Computed values

When 3C-SiC (+3% uniaxial strain along [111]) is calculated with PBEsol on HSE06 bands with spin–orbit coupling, the electron mobility at 300 K (mean over directions) is 1718 cm²/(V s), the electron mobility at 300 K (along the stress) is 1806 cm²/(V s), the electron mobility at 300 K (across the stress, on average) is 1674 cm²/(V s), the hole mobility at 300 K (mean over directions) is 241.2 cm²/(V s), the hole mobility at 300 K (along the stress) is 77.25 cm²/(V s) and the hole mobility at 300 K (across the stress, on average) is 323.2 cm²/(V s). In the lab, unstrained SiC (3C, F-43m) shows an electron mobility of 1000 cm²/(V s) (low field) and a hole mobility of 40 cm²/(V s) (300 K, maximum).